Formula; Functional; Specific interface energy γ_i [J m-2]
Tl/4H-SiC(0001) interface; r2SCAN; 2.36
Ta5Si3/GaN(0001) interface; r2SCAN; 1.99
HfC/4H-SiC(0001) interface; r2SCAN; 1.66
CaSi on CdS(10-10); r2SCAN; -1.67
HfC on Ga2AsP(001); r2SCAN; 0.73
TiSi2 on 4H-SiC(0001); r2SCAN; 2.33
W2B on GaAs(110); r2SCAN; 2.10
GdB6/3C-SiC(110) interface; r2SCAN; 2.06
NiSi2/GaP(110) interface; r2SCAN; 1.03
WNi4/GaSb(001) interface; r2SCAN; 0.66
NbNi3 on diamond(110); r2SCAN; 3.83
CaSi/CdZnTe2(110) interface; r2SCAN; -0.81